Simulation summary

Calculations on the point defect Ba_Y in perovskite YGaO3 (1 of 8 replaced) with hybrid DFT (HSE06) yield a calculated largest gap near EF of 4.663 eV, a calculated HOMO-LUMO energy gap ΔEHL of 0.330 eV, a total magnetization of the cell of 1 Bohr magnetons and a max. atomic spin moment ms of 0.273 Bohr magnetons. Calculations on the point defect Vac_Ba^0 in BaAuGa in P2_13, cubic (24-atom supercell) with r²SCAN-L yield an electronic DOS in a window of about ±0.4 eV centered on the Fermi energy of 0.505 states/eV per atom. Calculations on Cu2Al4AsPSe4 in C222 with BEEF-vdW yield a mh* (harmonic average over directions) of 0.434 m_0, a Hill shear modulus of 31.39 GPa, a Young's modulus (Voigt–Reuss–Hill average) of 81.05 GPa, a max. Γ phonon freq. (computed cell) of 411.9 cm-1, a ΔH_mix relative to CuAl2AsSe2 (I-4m2) and CuAl2PSe2 (I-4m2) of 0.623 meV/atom and a Poisson's ratio from the Hill-averaged bulk and shear moduli of 0.291. Calculations on Cr23C6 in Fm-3m, cubic with DFT (r2SCAN) yield a ΔEf of 0.1 eV per atom. Measurements on it find a formation enthalpy of -0.13 eV/atom (298 K). With DFT (PBEsol), we obtain for V substituting for W in BaW2O6 in C2/m (1 in 8) an electronic DOS in a window of about ±0.4 eV centered on the Fermi energy of 0.262 states/eV per atom, a spin polarization P close to the Fermi level of 18.05 %, a total magnetization of the cell of 0.916 Bohr magnetons and a max. atomic spin moment ms of 0.618 Bohr magnetons. Calculations on YScInAl in F-43m, cubic with hybrid DFT (HSE06) yield an electronic DOS in a window of about ±0.4 eV centered on the Fermi energy of 0.402 states/eV per atom. Calculations on Pt4Ni3Pd3Cu2 in I4/mmm, tetragonal with DFT (r2SCAN) (remark: doubtful: the result may have an error that comes from the set-up or the analysis) yield a max. Γ phonon freq. (computed cell) of 286.6 cm-1. Calculations on the point defect Zn_Au^0 in Zr2AuZn in P4/mmm, tetragonal (relative to the pure elements, supercell of 32 atoms) with DFT (PBEsol) yield a ΔEf of 0.5 eV. With DFT (r2SCAN), we obtain for PbSnTe2 in Pmma, orthorhombic a lattice parameter along the a axis of 7.893 Å, a b-axis lattice constant of 4.482 Å and a unit cell dimension c of 7.739 Å. With DFT (r2SCAN), we obtain for a (110) film of CdSnSb2 (about 14 Å thick) a valence band maximum below the vacuum level of 4.8 eV. With HSE12, we obtain for the point defect Te_i^0 in CaLa4Te5 in I4/m, tetragonal (30-atom supercell) an electronic DOS in a window of about ±0.4 eV centered on the Fermi energy of 0.382 states/eV per atom. With DFT (PBEsol), we obtain for a (11-20)-oriented V2PdAgS4 surface in P-3m1, trigonal (thickness t = 6.2 Å) a surface energy of 1.2 J/m^2. Calculations on the point defect Vac_Ga^0 (10-fold site) in CuGa5 in I4/mcm, tetragonal (24-atom cell, Cu-rich growth conditions) with DFT (r2SCAN) yield a ΔEf of -0.1 eV. Calculations on La3AlS6 in R3, rhombohedral with hybrid DFT (HSE06) yield an elastic Debye temperature θD of 265.7 K. Calculations on the point defect Tl_In (next to 8 In, 2 La and 2 Y) in LaYIn6 in P4/mmm, tetragonal (1 of 24 replaced) with r²SCAN+D3(BJ) yield an electronic DOS in a window of about ±0.4 eV centered on the Fermi energy of 0.426 states/eV per atom. Calculations on the point defect Se_S in K2Cd2STe2 in C2/m, monoclinic (1 of 4 replaced) with HISS+SOC yield a calculated largest gap near EF of 2.431 eV and a calculated HOMO-LUMO energy gap ΔEHL of 2.431 eV. With DFT (PBEsol), we obtain for the (100) surface of BaTiPt in P4/nmm (11.3 Å film) an electronic DOS in a window of about ±0.2 eV centered on the Fermi energy of 1.433 states/eV per atom. With DFT (PBEsol), we obtain for a (1 1 0)-oriented Y4TaN5 surface in I4, tetragonal (thickness t = 15.8 Å) a surface energy of 1.9 J/m^2. With HISS, we obtain for a (1 0 0)-oriented Zn2GaNO2 surface in Cmc2_1, orthorhombic (thickness t = 14.4 Å) a calculated band-gap energy of 3.6 eV. With hybrid DFT (HSE06), we obtain for a (1 1 0)-oriented Hf2MnRh surface in Fm-3m, cubic (thickness t = 4.5 Å) a calculated band-gap energy of 0.0 eV. With MACE-MPA-0 (machine-learned potential), we obtain for HfVTa4Si4 in P4/m, tetragonal a B0 of 200 GPa. With hybrid DFT (HSE06), we obtain for ScAgCuIn in F-43m, cubic an electronic DOS in a window of about ±0.2 eV centered on the Fermi energy of 0.291 states/eV per atom and a mean Fermi speed of 7.332 10⁵ m/s. Calculations on the point defect As_N in Ba3Si6N2O12 in P-3, trigonal (1 of 4 replaced) with hybrid DFT (HSE06) yield a lattice parameter along the a axis of 7.691 Å, a unit cell dimension c of 6.554 Å, a mean distance between the dopant and its 3 nearest neighbours of 2.191 Å and a volume change per atom of 4.965 %. With DFT (PBEsol), we obtain for PtCoNi2Si2 in P4mm, tetragonal a C33 of 393.1 GPa, a C44 of 68.24 GPa, a Poisson's ratio from the Hill-averaged bulk and shear moduli of 0.361, a speed of sound (longitudinal, polycrystalline) of 5.664 km s⁻¹, a speed of sound (shear waves, polycrystal) of 2.639 km s⁻¹ and an elastic Debye temperature θD of 388.8 K. Calculations on the (110) surface of CaLa4Zn5 in P4/mmm (10.4 Å film) with hybrid DFT (HSE06) (remark: doubtful: it includes the strain energy of another functional's geometry) yield a surface energy of 0.8 J/m^2. Calculations on a (1 1 0)-oriented TiPdCuIn surface in F-43m, cubic (thickness t = 4.4 Å) with TASK yield a work function φ of 3.9 eV. Calculations on LaTi2O6 in I-42m, tetragonal with DFT (PBEsol) yield a volume of 13 Å^3/atom. With r²SCAN+rVV10+SOC, we obtain for the point defect Ga_In^0 (site 4 of 4) in In4GaAl3N8 in Pm, monoclinic (relative to the pure elements, supercell of 32 atoms) (remark: doubtful: it includes the strain energy of another functional's geometry) a ΔEf of -1.3 eV. With r²SCAN+D3(BJ), we obtain for the point defect Sb_Ge in MgAg2GeS4 in Pmn2_1, orthorhombic (1 of 4 replaced) a substitutional energy of 1.6 eV. With DFT (PBEsol), we obtain for the point defect Ni_Si in HfWSi in Pnma, orthorhombic (1 of 8 replaced) a substitutional energy of 1.4 eV. With MACE-MPA-0 (machine-learned potential), we obtain for B2AsP in P-4m2, tetragonal a volume of 13 Å^3/atom. Calculations on La2IrPd in Amm2, orthorhombic with DFT (r2SCAN) yield a lattice parameter along the a axis of 4.444 Å, a b-axis lattice constant of 3.993 Å, a unit cell dimension c of 11.09 Å, a crystallographic density Dx of 9.731 g cm⁻³, a ⟨dNN⟩ of 2.984 Å and a minimum atomic pair distance r_min of 2.969 Å.